{"compound": "cubic Mg-Ta-Co-Os compound MgTaCoOs", "space_group": "F-43m, cubic", "system": "(111) surface", "method": "r2SCAN meta-GGA", "γ_surf [J m-2]": 2.46}
{"compound": "CdBe2S3", "space_group": "Cmc21", "method": "HSE06 hybrid DFT", "calculated band-gap energy [eV]": 4.21}
{"compound": "Cs2Cu2ThS4", "space_group": "Pnnm", "system": "(210) surface", "method": "r2SCAN meta-GGA", "γ_surf [J m-2]": 0.27}
{"compound": "orthorhombic dichromium nitride", "space_group": "Pbcn, orthorhombic", "method": "r2SCAN meta-GGA", "net magnetic moment μ [μB per atom]": 0.00}
{"compound": "orthorhombic ScGeBi", "space_group": "Cmcm, orthorhombic", "system": "(010) surface", "method": "r2SCAN meta-GGA", "work function φ [eV]": 4.08}
{"compound": "triclinic Mn-Ga compound MnGa2", "space_group": "P-1, triclinic", "system": "(100) surface", "method": "r2SCAN meta-GGA", "work function φ [eV]": 4.48}
{"compound": "rhombohedral Cs-Pt-Al compound CsPt2Al2", "space_group": "R-3m, rhombohedral", "system": "(0001) surface", "method": "r²SCAN+rVV10", "work function φ [eV]": 1.42}
{"compound": "hexagonal Ba-Ca-Bi compound Ba2Ca3Bi3", "space_group": "P63/mcm, hexagonal", "system": "face: (0 0 1)", "method": "a learned potential, on slabs that it relaxed and DFT didn't", "area-weighted surface energy of the Wulff shape (MLIP-relaxed slabs, no DFT relaxation) [J m-2]": 0.51, "relative area of the predominant {hkl} family on the equilibrium crystal shape (ECS), from MLIP-optimized slabs without DFT reoptimization [%]": 54, "flatness of the Wulff polyhedron based on surface slabs relaxed only with a machine-learned force field": 1.71, "Wulff shape elongation (MLIP-relaxed slabs, no DFT relaxation)": 1, "Wulff shape sphericity (MLIP-relaxed slabs, no DFT relaxation)": 0.92, "{001} contribution to the surface area of the equilibrium crystal shape (ECS), from slabs optimized with an ML potential rather than DFT [%]": 3}
{"compound": "LiCuO2", "space_group": "P21/m", "method": "r²SCAN+U", "ΔHf [eV/atom]": -1.24}
{"compound": "cubic calcium mercury telluride CaHgTe2", "space_group": "Pa-3, cubic", "method": "r²SCAN+rVV10", "ΔHf [eV/atom]": -0.94}
{"compound": "HfTi2Ni2", "space_group": "C2/m", "method": "r2SCAN meta-GGA", "mean atomic volume [Å³/atom]": 15.5}
{"compound": "L10 PdAu", "system": "(201) surface", "method": "r2SCAN meta-GGA", "γ_surf [J m-2]": 1.40}